| Formula | Symmetry | System | Theory | Remark | Result |
|---|---|---|---|---|---|
| amorphous In-Zn oxide (In:Zn = 1:2) | - | O atom (bonded to 2 In and 2 Zn; 4.00 Å from the defect) at interstitial H (charge -1; as H on metal; nearest metals In at 1.9 Å, In at 1.9 Å, In at 3.1 Å, Zn at 3.1 Å and Zn at 3.2 Å) | HSE06 on r²SCAN geometries | such values missed their lab check; a learned potential made the glass; usually not the lowest form at this charge | ¹⁷O QCC (C_Q) -1.45 MHz |
| protolytic elimination of HCl from SiHCl₃ + HI to form SiHCl₂I in the gas phase | - | - | PBE0-D3(BJ)//ωB97X-D3(BJ) | the same calculation in ωB97M-V missed its lab check on activation energies | activation enthalpy at 298 K relative to the separated reactants on the singlet surface 144.2 kJ mol⁻¹ |
| self-trapped holes (peroxide, charge state +2) in amorphous In-Ga-O (In:Ga = 2:1) | - | on atoms within a few Å of an O site at the top of the valence band, originally bonded to Ga at 1.86 Å, Ga at 1.87 Å, In at 2.15 Å, Fermi level at the conduction band minimum, against the perfect film | HSE06 (relaxed in HSE06) | a learned potential made the glass; not checked against measurements, and a related check on crystals missed; one site in one model | charged-state formation energy (q = +2) 2.72 eV |
| CH₃C(O)CHCCH₂* dissociation to CH₃CCHCCH₂* + O* on Si-terminated PtSi(011) (cell axes ordered b < a < c) | - | - | harmonic transition-state theory on rev-vdW-DF2 | this method missed its lab check on barriers; the surface itself rearranges | log10 of the reverse reaction rate per site in s⁻¹ at unit coverages and 300 °C -0.1 |
| SiH3(NMe2) adsorbed on hydroxylated monoclinic HfO2(001), with 7.6 bridging OH per nm² | - | coverage 0.95 per nm², intact | r²SCAN+rVV10 | partly dissociated, with a bond stretched by over 18% | Bader charge on the adsorbate (net, positive for electron loss) 0.12 e; VL shift upon adsorption 0.10 eV |
| δ-AuSn | P6₃/mmc, No. 194 | r2SCAN structure | r²SCAN + Boltzmann transport with a constant relaxation time | this method missed its lab check on Hall coefficients for a constant mean free path | ordinary low-field Hall coefficient RH for B ∥ a at 295 K (negative for electrons) -1.28 ×10⁻¹⁰ m³/C; initial slope dρ_H/dB of the ordinary Hall resistivity at 295 K for B ∥ c (negative if electron-like) -1.79 ×10⁻¹⁰ m³/C; 295 K ordinary Hall coeff. (low field, avg. over directions, − for electrons, + for holes) -1.45 ×10⁻¹⁰ m³/C |
| the first transition state in the aqueous cleavage of the Si-H bond of Si(SiH3)2F-H (a cluster model of silicon) by water | - | 3 further explicit waters, in pure water, associative path; at this point: Si-O forms and 2 H transfers | B3LYP-D4/C-PCM | - | distance between the central Si and the leaving H 1.484 Å; magnitude of the imaginary vibrational frequency 478 cm⁻¹; bond-forming Si–O distance 1.823 Å; bond angle between the attacking and departing groups 87 deg |
| the gas-phase dissociative ionization e⁻ + ReO3(OMe) → ReO2(OMe)⁺ + O + 2 e⁻ | - | - | r²SCAN-D4//ωB97X-D3(BJ) | not checked against measurements | Eth (thermochemical, 0 K) 15.11 eV |
| gaseous SiCl2(OH)2 | - | name: dichlorodihydroxysilane | B2GP-PLYP-D3(BJ)//ωB97X-D3(BJ) | not checked against measurements | ionisation energy (vertical) 11.66 eV; adiabatic ionisation potential (AIP) 10.99 eV; AEA 0.10 eV; vertical detachment energy of the anion 2.81 eV |
| gaseous PEt2⁻ | - | singlet, anion of: diethylphosphorus | ωB97X-D3(BJ) | - | P–C interatomic distance (central atom to ligand) 1.881 Å; θ(C–P–C) 99 deg |
| V_O near the SiO₂/Si(110) interface | - | 3.4 Å into the amorphous SiO2 from interface 2, at a site bonded to 2 Si, Fermi level at the VBM of Si, against O2 molecules | HISS | one site in one model; probably a metastable form; not checked against measurements | ΔHf (q = +1) 6.41 eV |
| substrate-free Hf₀.₅Zr₀.₅O₂ film 5 cation layers thick, cut parallel to the (101) plane of the tetragonal P42/nmc crystal | - | indexed on a 3.6 × 3.6 × 5.2 Å cell, Hf and Zr in alternate planes, with 5 H2O taken up on each face per 45 Å² cell | one-shot HSE06 on r²SCAN+rVV10 orbitals and geometries | this method missed its lab check; some molecules are loosely bound and turn easily; sensitive to the arrangement of H; the k-mesh can miss a band edge | depth of the bulk valence band maximum below the higher of the two surface vacuum levels 6.96 eV; E_vac − E_VBM(bulk) on the side with the lower vacuum level 6.07 eV |